Simulation summary

When an O atom (neighbours Ga at 1.86 Å (which has 4 O), In at 2.13 Å (5 O), In at 2.24 Å (5 O), In at 2.25 Å (5 O); 2.49 Å from the defect) at an O vacancy holding two H (charge 0; as two H on metals; the missing O was bonded to 2 In and 1 Ga; nearest metals Ga at 1.7 Å, In at 2.0 Å, In at 2.4 Å, Ga at 3.3 Å and Zn at 3.8 Å) in amorphous InGaZnO4 of low density (4.75 g/cm³) is calculated with HSE06 ΔSCF on r²SCAN geometries (remark: not checked against measurements; a learned potential made the glass), the core-level O 1s binding-energy shift (relative to its element's mean in the defect-free film) is 0.02 eV.